Cu(111) with adsorbed AlCl by detailed balance with unit sticking on rev-vdW-DF2 (remark: this method missed its lab check on binding energies) => log10 of the desorption rate constant in s⁻¹ at 200 °C -6.5, log10 of the desorption rate constant in s⁻¹ at 300 °C -2.7, log10 of the desorption rate constant in s⁻¹ at 400 °C 0.0
hexagonal GaN, Al_Ga–V_Ga, charge 0, spin 3/2, about Cs symmetry, nucleus: Al with 4 N at 1.87 to 1.91 Å, part of the defect, 4.7 Å from the atom with the most spin by r2SCAN on HSE06 geometries => e²qQ/h of ²⁷Al 3.04 MHz, N↑ − N↓ in the atom's Voronoi cell -0.001 electrons
amorphous gallium-zinc oxide (1:1 Ga:Zn), Ga atom (neighbours O at 1.79, 1.84 and 1.89 Å; H at 1.70 Å; nearest metal Zn at 2.90 Å; 1.7 Å from the defect) at an O vacancy holding one H (charge 0; as H on metal; the missing O was bonded to 2 Ga and 2 Zn; nearest metals Zn at 1.9 Å, Ga at 2.1 Å, Ga at 2.1 Å, Zn at 2.3 Å and Zn at 3.2 Å) by r2SCAN (remark: not checked against measurements; a learned potential made the glass; this method's Ga and In couplings were 30 to 70% too small in two measured radicals; the isotropic part lacks core polarization; this form is never the stable one in HSE06) => A_iso(⁶⁹Ga) 30.6 MHz, ⁶⁹Ga principal HFCC (smallest in magnitude) 27.7 MHz, intermediate-magnitude principal value of the ⁶⁹Ga hyperfine tensor 28.2 MHz, largest-magnitude ⁶⁹Ga A-tensor principal component 36.0 MHz
P-4m2 Si3Ge with 7.5×10²⁰ B atoms/cm³ occupying 2.08% of the Si positions, ordered alloy, periodic array of neutral dopants, site beside 4 Si, at the undoped r2SCAN lattice, site symmetry -42m, no spin-orbit coupling by HSE06 on r2SCAN geometries (remark: not checked against measurements) => calculated host E_g without dopants 0.908 eV
SiI3 transfer from adsorbed cyclo[CH(SiI3)CHCHCHCH] to the Si-terminated IrSi(011) surface (indexed with b < a < c) to leave adsorbed Cp by harmonic transition-state theory on rev-vdW-DF2 (remark: this method missed its lab check on barriers) => log10 k_f(200 °C) in s⁻¹ 3.8, log10 k_f(300 °C) in s⁻¹ 5.7, log10 k_f(400 °C) in s⁻¹ 7.0, log10 of the backward rate constant in site⁻¹ s⁻¹ at 300 °C and unit coverages -5.0, log10 of the probability of reaction per surface impingement from the gas at 300 °C 0.0
an extra Rh atom in amorphous Ta75Si25, relaxed from the largest voids, mean over sites by r2SCAN (remark: not checked against measurements; a learned potential made the glass) => solution energy with respect to elemental bulk Rh -0.12 eV
solution-phase reaction H2O + Si(OH)(OSiH3)2(NHSiH3) → SiH3(NH2) + Si(OH)2(OSiH3)2 (solvent: water), in pure water, 1 M undissociated molecules, continuum solvation only by PBE0-D3(BJ)/SMD//B3LYP-D4 (remark: checked against only a few measurements) => ΔG_rxn at 25 °C -32.4 kJ/mol
isolated neutral Ar–Ga atom pair, lowest electronic state obtained, classical binary collision, repulsive part of the potential only, energy in the centre-of-mass frame by scalar-relativistic CCSD(T) (remark: not checked against measurements) => momentum-transfer cross section at 100 eV 3.59 Å², momentum-transfer cross section at 300 eV 2.03 Å², momentum-transfer cross section at 1000 eV 1.03 Å²
dissociative electron attachment to gas-phase NbF4Cl yielding Cl⁻ and NbF4 by PBE0-D3(BJ)//ωB97X-D3(BJ) (remark: not checked against measurements) => E_th (thermochemical, 0 K) 0.07 eV
gas-phase dissociative electron capture by CF3OCH3 producing the rearrangement ion [CH3OCF2]⁻ and a free F atom, parent molecule: methyl trifluoromethyl ether by PBE0-D3(BJ)//ωB97X-D3(BJ) (remark: not checked against measurements) => E_th (thermochemical, 0 K) 1.57 eV
a-InGaZnO (In:Ga:Zn = 1:2:1), O atom (bonded to 3 In and 1 Ga; 2.85 Å from the defect) at an O vacancy (charge +2; the missing O was bonded to 1 In, 2 Ga and 1 Zn; nearest metals Ga at 2.4 Å, Zn at 2.5 Å, In at 2.5 Å, Ga at 2.8 Å and Ga at 3.6 Å) by r2SCAN (remark: not checked against measurements; a learned potential made the glass; without the cell's charged background, about 0.2 eV higher per unit of positive charge; with the core hole its sign may differ) => O 1s XPS binding energy shift (initial-state approximation) referenced to the mean of all O sites in the defect-free film 0.33 eV, initial-state O 1s core-level binding energy shift relative to the same atom in the defect-free structure 0.15 eV
gas-phase reaction BHI2 → BI2 + H by a collision-limit estimate on PBE0-D3(BJ) with Lindemann falloff (remark: not checked against measurements) => lg(k_upper / s⁻¹) at 300 °C, 100 Pa of N2 -24.1
gaseous GaF3(thf), name: trifluoro(tetrahydrofuran)gallium by ωB97X-D3(BJ) => ZPE correction 3.449 eV
gaseous MnF, name: manganese monofluoride by binary-encounter-Bethe (BEB) theory on Hartree-Fock orbitals with an ωB97M-V threshold (remark: not checked against measurements; Hartree-Fock's electronic state may differ from DFT's) => Maxwellian EII rate coefficient at kT_e = 2 eV 3.2e-16 m³/s, Maxwellian EII rate coefficient at kT_e = 3 eV 1.7e-15 m³/s, Maxwellian EII rate coefficient at kT_e = 5 eV 8e-15 m³/s, Maxwellian EII rate coefficient at kT_e = 10 eV 3.3e-14 m³/s
amorphous In-Ga oxide (In:Ga = 1:1), O atom (bonded to 3 In; 3.29 Å from the defect) at an O vacancy (charge 0; the missing O was bonded to 2 In and 1 Ga; nearest metals Ga at 1.7 Å, In at 1.9 Å, In at 2.0 Å, Ga at 3.7 Å and In at 3.7 Å) by LAK on r2SCAN geometries (remark: such values missed their lab check; a learned potential made the glass; the structure isn't a minimum in HSE06) => C_Q (e²qQ/h) of ¹⁷O 5.35 MHz
a-InGaZnO4, Ga atom (bonded to 4 O; 3.79 Å from the defect) at an O vacancy (charge 0; the missing O was bonded to 1 In and 2 Zn; nearest metals Zn at 1.9 Å, In at 1.9 Å, Zn at 2.3 Å, Ga at 2.8 Å and Ga at 3.0 Å) by r2SCAN (remark: such values missed their lab check; a learned potential made the glass) => ⁷¹Ga quadrupolar coupling constant C_Q 10.9 MHz, electric field gradient asymmetry parameter 0.67
clean W(110) surface, reaction Ru(EtCp)2 → Ru(EtCp)* + EtCp* (Ru(EtCp)2 = bis(ethylcyclopentadienyl)ruthenium) at a full inhibitor layer of 3-hexyne (bound by hexyne → C6H9* + ½ H2; 3.4 per nm²), lateral cell area 1.48 nm², under 10 Pa of gas by transition-state theory on optB88-vdW//r2SCAN+rVV10 (remark: not checked against measurements; from a constrained structure, not a true saddle; its electronic state is in doubt; with estimated vibrations) => log10(k/s⁻¹) from the adsorbed state at 250 °C -72.0
monoclinic As2Se3, Sn_As, Wyckoff position 4e, coordinated by 3 Se at 2.42 Å on average by DD-RSH-CAM (remark: this method missed its lab check) => upper limit of the stable charge-state range 1 e, lowest charge state that is stable -1 e
reaction Cu(acac)2* → Cu(acac)* + acac* on Al-terminated θ-CuAl2(001) precovered with 1.1 acac per nm², 1.83 nm² cell, acac: acetylacetonate by optB88-vdW//rev-vdW-DF2 (remark: the same calculation in rev-vdW-DF2 missed its lab check on clean surfaces' barriers; it may split as it lands; the barrier may be far too high, as the path may not begin at the reactant's lowest pose; the surface itself rearranges) => E_a from the adsorbed reactant 1.28 eV
Si–H oxidation in SiH(GeH3)F–H (SiGe model cluster) by HO2⁻(aq), explicit solvation by 3 extra waters, 1 molar etchant, oxidation in more than one elementary step by ωB97M-V/C-PCM//B3LYP-D4 (remark: this method missed its lab check; probably too high, as this functional overestimates saddles with a long O-O bond) => Gibbs free energy barrier at 25 °C (largest rise from the reactants or any preceding minimum) 78.2 kJ/mol, lg(k/s⁻¹) per bond from Eyring theory at 25 °C and c(etchant) = 1 mol/L -0.9
splitting of chemisorbed SiClI into adsorbed SiI and a chlorine adatom on Si-terminated MoSi2(112) with the tetragonal structure by harmonic transition-state theory on r2SCAN+rVV10//rev-vdW-DF2 (remark: the same calculation in rev-vdW-DF2 missed its lab check on barriers; the surface itself rearranges) => log10 of the backward rate constant in site⁻¹ s⁻¹ at 300 °C and unit coverages 5.9
an adlayer of Me-amd on Ru(10-11), 1.59 nm² cell, Me-amd: N,N'-dimethylacetamidinate by rev-vdW-DF2 (remark: not checked against measurements) => ΔE_f per adsorbate at θ = 0.6 nm⁻² (ref. CH4(g), NH3(g), H2(g)) 1.97 eV, ΔE_f per adsorbate at θ = 1.3 nm⁻² (ref. CH4(g), NH3(g), H2(g)) 2.07 eV, ΔE_f per adsorbate at θ = 1.9 nm⁻² (ref. CH4(g), NH3(g), H2(g)) 2.16 eV, ΔE_f per adsorbate at θ = 2.5 nm⁻² (ref. CH4(g), NH3(g), H2(g)) 2.22 eV, ΔE_f per adsorbate at θ = 3.2 nm⁻² (ref. CH4(g), NH3(g), H2(g)) 2.61 eV, ΔE_f per adsorbate at θ = 3.8 nm⁻² (ref. CH4(g), NH3(g), H2(g)) 2.90 eV
layered hexagonal (held flat) Al0.75Sc0.25N with Y on 16.7% of the cation sites, clamped to the wurtzite phase's (0001) plane at -2% biaxial strain, one quasi-random Al28Sc12Y8N48 cell by HSE06 on r2SCAN+rVV10 geometries (remark: this method missed its lab check) => calculated bandgap energy (counting any defect levels) 2.37 eV
CoSi2(111) without adsorbates, its outer trilayer consisting of one Co plane between two Si planes, surface Si atom (bonded to 3 Co and 3 Si, and to O of the adsorbate; level with the adsorbate-free surface's top heavy atom) beside intact adsorbed Si(OEt)4, coverage = 0.91/nm2 by r2SCAN on r2SCAN+rVV10 geometries => Q_Bader of Si (ground state) 1.00 e, Bader charge on Si in the core-hole state, including the charge of the hole 0.12 e
free-standing (101) slab of polar orthorhombic (Pca21) ZrO2 with 8 cation layers, c as the polar axis, uptake of 4 H2O per surface in a 37 Å² cell by LDA on r2SCAN+rVV10 geometries (remark: the same calculation in r2SCAN+rVV10 missed its lab check; includes the effect of the field from its faces' net charge; it may have no barrier to the lower form; only metastable) => E_ads per H2O on the clean slab (negative if exothermic) -1.636 eV
AlN(0001), with NH2 on three in four of the top Al atoms and NH3 on the rest, reaction Ru(tmm)(CO)3 → Ru(tmm)(CO)2* + CO (Ru(tmm)(CO)3 = tricarbonyl(trimethylenemethane)ruthenium), 1.00 nm² cell by rev-vdW-DF2//r2SCAN+rVV10 (remark: r2SCAN+rVV10 missed its lab check on barriers; the polar slab has an unscreened field; the saddle may be that of another motion) => activation barrier from the adsorbed state 1.77 eV, transition-state energy relative to the separated reactants 1.33 eV
Gd-doped zinc-blende Ga0.75Sc0.25N (16.7% of cations replaced), fully relaxed, single Ga28Sc12Gd8N48 SQS by r2SCAN+rVV10 (remark: not checked against measurements) => lattice parameter a 4.716 angstrom
otherwise H-terminated Si(110), reaction PH3(g) → PH2* + H* (dissociative adsorption) at two bonded surface atoms (bare Si and bare Si), 1.25 nm² surface cell by r2SCAN+rVV10 (remark: this method missed its lab check on barriers) => activation energy from the adsorbed state 0.59 eV, transition-state energy relative to the separated reactants -0.53 eV, activation energy of the reverse reaction 1.92 eV
OsSi (Pm-3m), 0.2 at.% excess Os by PBEsol + dilute-defect thermodynamics (remark: the same calculation in r2SCAN missed its lab check on diffusion in compounds) => apparent activation energy for diffusion by the Os vacancy mechanism at 300 °C, including vacancy formation and migration 6.96 eV, apparent activation energy for diffusion by the Si vacancy mechanism at 300 °C, including vacancy formation and migration 2.12 eV, E_a = E_f + E_m for diffusion mediated by Os antisite-vacancy pairs at 300 °C, effective value 2.97 eV, E_a = E_f + E_m for diffusion mediated by Si antisite-vacancy pairs at 300 °C, effective value 10.48 eV, effective activation energy for diffusion via the Si interstitial at 300 °C (formation + migration) 7.96 eV
hcp Ru(0001) / one sheet of graphene / hcp Ru(0001) junction, bottom first, surface-cell ratio 13:16:13, strained no more than 0.5%, each crystal rotated 14° then 14° from the previous one measured between close-packed rows, zigzag rows of the sheet by LAK + Landauer transport (remark: the same calculation in r2SCAN missed its lab check on sharp joins of pure metals; an idealized interface; a layer is distorted or partly rebuilt) => resistance–area product (RA) 2.63 fΩ m², mean electron reflectivity 81.6 %, Landauer conductance per unit area 0.3103 ×10¹⁵ S/m²
a-In2O3, O atom (neighbours In at 2.10 Å (which has 6 O), In at 2.11 Å (6 O), In at 2.13 Å (6 O)), defect-free, melt-quenched sample 1, broadened by 1 eV, energy scale aligned to the experimental peak of ZnO by LAK with a full core hole on r2SCAN geometries (remark: such values missed their lab check; a learned potential made the glass) => O K-edge absorption threshold (taken at a cross-section of 0.25 Mb) 531.31 eV, centre of gravity of the oxygen K-edge X-ray absorption spectrum over 528–548 eV 538.31 eV, location of the 1st of 3 maxima in the O K-edge absorption cross-section 532.9 eV, O K-edge XAS peak position (peak 2 of 3) 536.8 eV, photon energy at the 3rd of 3 O K-edge absorption maxima 540.1 eV
amorphous SiO2 with 4.1 F per nm², etch step (*O)2SiF2 + FNO(g) → (*O)SiF3 + *ONO (FNO breaking the Si-O back bond), at the Si that starts bonded to F at 1.56, F at 1.58, O at 1.60 and O at 1.61 Å, whose 1.61 Å bond breaks, 1.45 nm² cell by r2SCAN+rVV10 (remark: one patch of a glass that a learned potential made; one site of one small amorphous model; the surface is metastable, as it has a lower form; charges from the smooth valence density) => Bader charge summed over all atoms from the incoming gas in the adsorbed-product configuration -0.45 e